{"formula": "an isolated pair of neutral Li and Zr atoms", "case": "lowest electronic state found, head-on collision, by centre-of-mass energy", "xc": "scalar-relativistic PBE0", "remark": "not checked against measurements", "distance of closest approach (at 1000 eV) [Å]": 0.3105, "distance of closest approach (at 3000 eV) [Å]": 0.1783}
{"formula": "ordered Hf0.5Zr0.5O2", "sg": "Pc, No. 7", "case": "point defect Ga_Hf, polar orthorhombic phase, Hf and Zr in alternate (001) planes, charge 0, spin 1/2, about C1 symmetry, nucleus: Hf with 7 O at 2.03 to 2.28 Å, 3.77 Å from the atom with the most spin", "xc": "PBEsol on HSE06 geometries", "remark": "a lower, rearranged state exists", "net spin on the atom (in its Voronoi cell) [electrons]": -0.001}
{"formula": "amorphous form of InGaZnO4", "case": "Zn atom (bonded to 4 O at 1.92 to 2.10 Å), defect-free, quenched sample 8", "xc": "LAK on r2SCAN geometries", "remark": "such values missed their lab check; a learned potential made the glass", "quadrupole coupling C_Q of ⁶⁷Zn [MHz]": 28.5}
{"formula": "Rh on Ta's site in amorphous Ru37Ta37N26", "case": "mean over sites", "xc": "DFT (r2SCAN)", "remark": "a learned potential made the glass", "Bader charge of Rh [e]": -0.20, "Bader volume of Rh [Å³]": 16.8, "magnetic moment of Rh [μB]": 0.0, "distance from Rh to its nearest atom [Å]": 2.19}